{"compound": "Ba-Nb co-doped m-HfO2 (P21/c), 3.12 cat% Ba and 6.25 cat% Nb", "system": "stress-free, Hf29Nb2BaO64 SQS supercell, one configuration", "method": "PBEsol", "remark": "not checked against measurements", "average high-frequency dielectric constant ε_∞": 5.11}
{"compound": "hydrogen-passivated silicon (001) 2×1 surface having SB steps without rebonded edge atoms", "system": "reaction BCl3(g) + H* → BCl2* + HCl(g) (exchange with a surface group; the two bonds swap partners) at a surface Si atom at a step's edge, 4.73 nm² supercell", "method": "transition-state theory on ωB97M-V//r²SCAN+rVV10 with a CCSD(T) cluster correction", "remark": "not checked against measurements", "log10 of the number of barrier crossings per second per free site from the gas at 1 Torr, 400 °C": -12.2, "log10 of the number of barrier crossings per second per free site from the gas at 1 Torr, 600 °C": -8.9, "log10 of the number of barrier crossings per second per free site from the gas at 1 Torr, 800 °C": -6.8, "log10 of the number of barrier crossings per second per free site from the gas at 1 Torr, 1000 °C": -5.3, "log10 of the surface reaction rate constant in s⁻¹, starting from the adsorbed state, at 400 °C": -4.1, "log10 of the surface reaction rate constant in s⁻¹, starting from the adsorbed state, at 600 °C": -0.4}
{"compound": "the gas-phase protolysis ScCl3 + (CH3)2NNH2 → Sc(CH3N(CH3)NH)Cl2 + HCl", "method": "collision-limit rate theory on PBE0-D3(BJ)//ωB97X-D3(BJ)", "remark": "the same calculation in ωB97M-V missed its lab check on rates; no saddle was found, and the real rate may be far lower; the pair may be trapped as a complex", "upper bound on log10 k_HPL at 100 °C (k in cm³/molecule/s)": -12.6, "upper bound on log10 k_HPL at 200 °C (k in cm³/molecule/s)": -12.1, "upper bound on log10 k_HPL at 300 °C (k in cm³/molecule/s)": -11.8, "upper bound on log10 k_HPL at 400 °C (k in cm³/molecule/s)": -11.5}
{"compound": "hydroxylated rutile SnO2(110) with 4.7 on-top OH and 4.7 bridging OH per square nanometre", "system": "reaction O-H* + GaEt3 → O-GaEt2* + C2H6 (first ligand exchange), 1.29 nm² supercell", "method": "HSE06-D3(BJ)//r²SCAN+rVV10", "remark": "r2SCAN+rVV10 missed its lab check on barriers; other bonds change too; sensitive to the slab's thickness", "activation barrier from the adsorbed state [eV]": 0.47, "E_TS relative to separated reactants [eV]": -0.61, "reverse reaction barrier relative to the adsorbed product state [eV]": 1.86, "overall energy barrier including desorption (largest rise from any state to a later one) [eV]": 0.47}